Compound	Symmetry	System	Method	Remark	Result
monoclinic HfO2	P2_1/c	baddeleyite cell with a < b < c and monoclinic angle 100°, compressed in the [010] direction, free to deform laterally and in shear	r2SCAN	not checked against measurements; in r2SCAN an instability sets in before the peak; the crystal gives way abruptly	ideal compressive strength (first peak of the true stress) 27.0 GPa; engineering compressive strain at the peak stress 10 %
hexagonal AlN	P6_3mc	WZ, [0001] compression, other σ_ij = 0	r2SCAN	not checked against measurements	ideal compressive strength (first peak of the true stress) 18.2 GPa; engineering compressive strain at the peak stress 8.6 %; ratio of the ideal strength to the Young's modulus 0.053
W	Im-3m	in compression along [110], other stresses relaxed	PBEsol	not checked against measurements	ideal compressive strength (first peak of the true stress) 38.6 GPa; engineering compressive strain at the peak stress 11.2 %
cubic Rh	Fm-3m	compression ∥ [100], all other σ_ij = 0	PBEsol	not checked against measurements; in r2SCAN an instability sets in before the peak	ideal compressive strength (first peak of the true stress) 33.9 GPa; engineering compressive strain at the peak stress 12 %